When the Σ13 (320)[001] symmetric tilt grain boundary in fcc Cu is calculated with RPBE (remark: not checked against measurements), the work of separation is 2.11 J/m². We ran DFT (PBEsol) on the bcc Mo(110)/S (7.1 atoms/nm²)/bcc Mo(110) interface (written bottom/top, parallel close-packed rows) (remark: the same calculation in r2SCAN missed its lab check; an idealized interface; the parted faces rebuild) and found that its work of separation (at the weakest cut) is 3.36 J/m². When the bcc W(110)/H (12.3 atoms/nm²)/bcc W(110) interface (written bottom/top, parallel close-packed rows) is calculated with r2SCAN meta-GGA (remark: this method missed its lab check; an idealized interface; a lower structure may exist), the work of separation (at the weakest cut) is 4.80 J/m².